{"formula": "Na₄SeSO₈", "sg": "#22", "xc": "DFT (LDA)", "mean electron mass [electron masses]": 0.65}
{"formula": "Se₂SiO₆", "sg": "#14", "xc": "DFT-PBEsol", "remark": "doubtful", "mean electron mass [electron masses]": 1.14}
{"formula": "Ga₂Te₂Se", "sg": "#9", "xc": "DFT-PBEsol", "mean electron mass [electron masses]": 0.22}
{"formula": "Zr₂HfSe₆", "sg": "#148", "case": "2D slab, number of layers: 3", "xc": "r²SCAN+D3(BJ)", "mean electron mass [electron masses]": 0.41}
{"formula": "Pb4Zr2HfTiO12", "sg": "Amm2", "xc": "DFT-PBEsol", "mean electron mass [electron masses]": 0.31}
{"formula": "NaRb₆Cs₅O₁₂", "sg": "#25", "xc": "DFT (r2SCAN)", "mean electron mass [electron masses]": 0.90}
{"formula": "Ti₂ZrHfPb₄O₁₂", "sg": "#44", "xc": "DFT (r2SCAN)", "remark": "doubtful", "mean electron mass [electron masses]": 1.20}
{"formula": "2H-PbI₂", "case": "2D slab, number of layers: 2", "xc": "PBE+D3(BJ)", "mean electron mass [electron masses]": 0.26}
{"formula": "Cs2SnGeCl6", "sg": "P4/mmm", "xc": "DFT-PBEsol", "remark": "doubtful: the gap is so narrow that the bands may be inverted", "mean electron mass [electron masses]": 0.12}
{"formula": "MoSeTe", "sg": "#12", "xc": "optB86b-vdW", "mean electron mass [electron masses]": 0.56}
{"formula": "CrOCl", "sg": "#59", "xc": "DFT (r2SCAN)", "remark": "doubtful", "mean electron mass [electron masses]": 1.50}
{"formula": "TiSnSi8C10", "sg": "R3m", "xc": "GFN1-xTB (tight binding)", "remark": "doubtful: the gap is so narrow that the bands may be inverted", "mean electron mass [electron masses]": 1.67}
{"formula": "SnMg₂SiN₄", "sg": "#82", "xc": "PBE+D3", "mean electron mass [electron masses]": 0.25}
{"formula": "NbBaSbO₆", "sg": "#149", "xc": "DFT-PBE", "mean electron mass [electron masses]": 0.66}
{"formula": "BiSbSe2I2", "sg": "P21/m", "xc": "PBE+D4", "mean electron mass [electron masses]": 0.28}
{"formula": "Sr2ZrPbO6", "sg": "P4/mbm", "xc": "DFT-PBEsol", "mean electron mass [electron masses]": 0.32}